Simulation summary

amorphous HfO2 with 6.7×10¹⁴ OH/cm², reaction O-H* + HfCl4 → O-HfCl3* + HCl at a full inhibitor layer of pivalic acid (bound by tBuCOOH + OH* → C5H9O2* + H2O; 3.3 per nm²), cell footprint 1.19 nm², gas pressure set to 10 Pa / transition-state theory on rev-vdW-DF2//r2SCAN+rVV10 (remark: not checked against measurements; one patch of a glass that a learned potential made; the inhibitors move aside, over an unknown barrier; with estimated vibrations) / −k_B d ln k_des/d(1/T) of the gaseous product at 250 °C 0.58 eV / log10 of the desorption rate constant of the gaseous product in s⁻¹ at 250 °C 8.7
bare ruthenium(0001), reaction Ru(EtCp)2 → C14H17Ru* + H* (by C-H scission; Ru(EtCp)2 = bis(ethylcyclopentadienyl)ruthenium) at a full inhibitor layer of (3-aminopropyl)triethoxysilane (bound by APTES → SiC9H22NO3* + ½ H2; 1.3 per nm²), less one molecule per cell,, lateral cell area: 1.57 nm² / r2SCAN+rVV10 (remark: not checked against measurements) / energy change of reaction from isolated reactants to adsorbed products -2.28 eV
wurtzite-type CoO(0001) surface with a bridging OH coverage of 5.7 nm⁻² (model of the native oxide of Co), reaction [C4H9O3P]H* + Ru(EtCp)2 → [C4H9O3P]Ru(EtCp)* + EtCpH (Ru(EtCp)2 = bis(ethylcyclopentadienyl)ruthenium) at a full inhibitor layer of butylphosphonic acid (bound by BuPO3H2 → PC4H10O3* + H*; 2.8 per nm²), cell footprint 1.40 nm², gas pressure set to 10 Pa / transition-state theory on r2SCAN+rVV10 (remark: not checked against measurements; an unconfirmed saddle; the product can fall back, so it assumes a further step that takes 1 s; the separated products may be too high; with estimated vibrations) / lg(r_net / s⁻¹) per site, competing pathways excluded, T = 150 °C -18.3 / lg(r_net / s⁻¹) per site, competing pathways excluded, T = 250 °C -14.4 / lg(r_net / s⁻¹) per site, competing pathways excluded, T = 350 °C -11.4
bare TiN(100), reaction C2H5* + H2 → C2H6 + H* at a full inhibitor layer of iodoethane (bound by EtI → C2H5* + I*; 1.7 per nm²), 1.78 nm² cell, gas at 10 Pa / transition-state theory on optB88-vdW//r2SCAN+rVV10 (remark: r2SCAN+rVV10 missed its lab check on layers' densities and losses; the loss may only thin the layer) / lg(r_net / s⁻¹) per site, competing pathways excluded, T = 150 °C -4.2 / lg(r_net / s⁻¹) per site, competing pathways excluded, T = 250 °C -3.0 / lg(r_net / s⁻¹) per site, competing pathways excluded, T = 350 °C -2.2 / lg(r_net / s⁻¹) per site, competing pathways excluded, T = 450 °C -1.6